First-principles data

compound	symmetry	method	remark	result
NaAg2ScCl6	R3	PBEsol	without LO-TO splitting	highest-frequency Γ mode without LO–TO splitting 283 cm^-1
ScInCO	R-3m	PBEsol	-	formation enthalpy -1.11 eV/atom